Computed values

Calculations on Ca3AlNbO7 in I4mm with DFT-PBEsol yield a volume of 12 Å³/atom.